DFT results

With PBEsol, harmonic, we obtain for SrHgSbH (P-3m1) (element: Sr) a root-mean-square displacement of Sr along one axis at 298 K by PBEsol of 0.138 Å.